## SiO₂ (amorphous, surface OH: 4.1 nm⁻²), band of the wag of CH2 bonded to two C (mixed with the wag of CH2 bonded to C and N; 2 modes per cell) at the reacting site after the step O-H* + SiMe3(NC4H8) → O-SiMe2(NC4H8)* + CH4, computational cell 1.5 nm² in area
rev-vdW-DF2 results
remark: such values missed their lab check in r2SCAN+rVV10; one small patch, and a learned potential made the glass; the product may have lower forms
harmonic wavenumber (intensity-weighted mean): 1291 cm-1

## wurtzite GaN [P63mc], Mg on Ga's site next to Si on Ga's site, charge 0, C1 symmetry, local vibrational mode: the 2nd highest of 9, mainly a stretch of N-Si
RPBE at r²SCAN's lattice results
remark: may lie within the host's longitudinal optical band
harmonic wavenumber: 769 cm-1

## HfZrO₄ [Pc], oxygen self-interstitial complexed with the oxygen self-interstitial (Oᵢ–Oᵢ), polar orthorhombic phase, Hf and Zr in alternate (001) planes, charge +2, at a 3-fold site of O, C1 symmetry, local vibrational mode: the highest of 3, mainly a stretch of O-O
r2SCAN results
remark: its lab check passed, but had no case like this; the structure may be metastable in r2SCAN
harmonic wavenumber: 942 cm-1
harmonic wavenumber (96-site cell, one k-point): 951 cm-1
harmonic wavenumber (¹⁸O in place of ¹⁶O at a nearby O and the O with the shortest nearest-neighbour distance of the defect's 3): 914 cm-1
harmonic wavenumber (¹⁸O in place of ¹⁶O at an O 1.46 Å from the defect's O): 920 cm-1

## 4H-SiC [P63mc], Mg on Si's site next to S on C's site, 4H polytype, charge +1, C3v symmetry, local vibrational mode: the 2nd highest of 2, mostly of atoms other than the defect's Mg, in a phonon gap
PBEsol at r²SCAN's lattice results
remark: its lab check passed, but had no case like this
harmonic wavenumber (96-site cell, one k-point): 656 cm-1

## hydroxylated monoclinic HfO2(-111), with 2.3 terminal OH and 2.3 bridging OH per nm², band of the O-H stretch of hydrogen-bonded OH bonded to two Hf (2 modes per cell) at the reacting site before the step O-H* + Si(nPr)Cl3 → O-Si(nPr)Cl2* + HCl, 1.3 nm² cell
r²SCAN+rVV10 results
remark: such values missed their lab check in r2SCAN+rVV10
harmonic wavenumber (intensity-weighted mean): 3110 cm-1
harmonic wavenumber with D in place of H: 2269 cm-1

## adsorbate-free Ru(0001), band of the Mo-Cl stretch of Cl bonded to Mo and Ru (one mode per cell) at the reacting site before the step MoCl3* → MoCl2* + Cl* (earlier: MoCl5 dissociates at its bond to Cl, then the fragment gives Cl to the face), computational cell 1.0 nm² in area
rev-vdW-DF2 results
remark: such values missed their lab check in r2SCAN+rVV10; other bonds also changed, which the equation doesn't show
harmonic wavenumber: 320 cm-1

## otherwise hydrogen-saturated 2×1 silicon (001) surface, band of the antisymmetric Si-H stretch of SiH3 bonded to C (mixed with the antisymmetric Si-H stretch of SiH3 bonded to Si; one mode per cell) at the reacting site after the step Si2H6(g) → SiH3* + SiH3* (at the two atoms of one dimer (bare Si and bare C)), computational cell 2.4 nm² in area
PBEsol results
remark: the product may have lower forms
harmonic wavenumber: 2150 cm-1

## bare Mo(110), band of the C-H stretch of CH3 bonded to C (the lower in wavenumber of 2 such; one mode per cell) at the reacting site before the step Et* → CH2=CH2* + H* (earlier: Et is adsorbed alone), 1.1 nm² cell
rev-vdW-DF2 results
remark: such values missed their lab check in r2SCAN+rVV10
harmonic wavenumber: 2275 cm-1

## cubic Sc2O3 [Ia-3], interstitial H next to interstitial H, charge 0, C1 symmetry, local vibrational mode: the 2nd highest of 4, a rattling of H2 mixed with its rotation, which is far from harmonic
HSE06 at r²SCAN's lattice results
remark: the structure may be metastable in r2SCAN
harmonic wavenumber: 1101 cm-1

## H₂S-covered zinc-blende ZnS(110) (one molecule per topmost Zn, degree of dissociation into SH and H equal to 1/3), band of the less bonded S-H stretch of hydrogen-bonded SH2 bonded to Zn (one mode per cell) at the reacting site before the step S-H* + HfCl4 → S-HfCl3* + HCl, computational cell 1.2 nm² in area
rev-vdW-DF2 results
harmonic wavenumber: 2329 cm-1

## romarchite (SnO), fluorine atom occupying an oxygen lattice site complexed with hydrogen at an interstitial site (F_O–Hᵢ), charge +2, C1 symmetry, local vibrational mode: the highest of 3, mainly a stretch of O-H
PBEsol at r²SCAN's lattice results
harmonic wavenumber (72-site cell, one k-point): 3163 cm-1

## hydroxyl-terminated α-Al₂O₃(0001) (15.3 μ-OH/nm²), band of the symmetric C-H stretch of CH3 bonded to Si (3 modes per cell) at the reacting site before the step O-SiMe3* + Al2Me6 → O-Al2Me5* + SiMe4 (earlier: SiMe3(NMe2) binds at O-H and loses NMe2 as HNMe2), computational cell 1.4 nm² in area
r²SCAN+rVV10 results
remark: such values missed their lab check in r2SCAN+rVV10
harmonic wavenumber (intensity-weighted mean): 2998 cm-1
anharmonic wavenumber (Morse estimate): 2870 cm-1
harmonic wavenumber with D in place of H: 2154 cm-1